Simulation summary

Sr3LaMn2Ti2O12 [R-3m] / r2SCAN+U / rigidity modulus: 114 GPa / Young modulus: 283 GPa / Poisson ratio: 0.24 / mass density: 5.66 g/cm3 / bulk modulus (K): 183 GPa / universal elastic anisotropy index: 0.01